DFT results

We ran DFT-r2SCAN on interstitial In in a-C:H (36 at.% H) (q = +1, cell-to-cell mean) (remark: not checked against measurements; the glass is a bond-switching model) and found that its barrier to migrate 10 Å from its lowest site is 1.74 eV.
We ran DFT-r2SCAN on interstitial Na in amorphous MgSiO3 (q = +1, cell-to-cell mean) (remark: not checked against measurements; a learned potential made the glass) and found that its barrier to migrate 10 Å from its lowest site is 2.25 eV.
When interstitial Mg in amorphous LaAlO3 (q = +2, cell-to-cell mean) is calculated with DD-PBE0 on r2SCAN geometries (remark: not checked against measurements; a learned potential made the glass; a lower path may be missing), the barrier to migrate 10 Å from its lowest site is 2.91 eV.
When interstitial Na in amorphous CaMgSi2O6 (q = 0, cell-to-cell mean) is calculated with DD-PBE0 on r2SCAN geometries (remark: not checked against measurements; a learned potential made the glass; charge or spin leaves the guest in some cells; an electronic state is unsure), the barrier to migrate 10 Å from its lowest site is 2.12 eV.
We ran DD-PBE0 on r2SCAN geometries on interstitial Ru in amorphous In2O3 (q = +4, cell-to-cell mean) (remark: not checked against measurements; a learned potential made the glass; charge or spin leaves the guest in some cells; an electronic state is unsure; a saddle is unconfirmed; a lower path may be missing) and found that its barrier to migrate 10 Å from its lowest site is 5.25 eV.
We ran PBEsol on r2SCAN geometries on interstitial Ba in a-SiCN:H with 39 at.% H (q = 0, cell-to-cell mean) (remark: not checked against measurements; the glass is a bond-switching model) and found that its barrier to migrate 10 Å from its lowest site is 2.32 eV.
We ran DD-PBE0 on r2SCAN geometries on interstitial Ge in a-SiCN:H with 39 at.% H (q = 0, cell-to-cell mean) (remark: not checked against measurements; the glass is a bond-switching model; a lower path may be missing) and found that its barrier to migrate 10 Å from its lowest site is 3.11 eV.
When an extra Ba atom in amorphous InGaZnO4 (charge +2, mean over cells) is calculated with r2SCAN+rVV10 on r2SCAN geometries (remark: not checked against measurements; a learned potential made the glass; a lower path may be missing), the barrier to migrate 10 Å from its lowest site is 4.29 eV.